First-principles data

second intermediate in the aqueous cleavage of the Ge-N bond of Ge(OH)3-NHGe(OH)3 (a cluster model of the oxidised surface of a nitride of Ge) by HF, 3 further explicit waters, etchant at 1 mol/L, associative path; at this point: adduct | ωB97M-V/SMD//B3LYP-D4 | Wiberg bond index of the Ge–N bond to the leaving group: 0.47 | IAO charge on the central Ge atom: 1.75 e | charge of the departing N atom in the intrinsic atomic orbital basis: -0.89 e | Ge-F Wiberg bond order (new bond): 0.51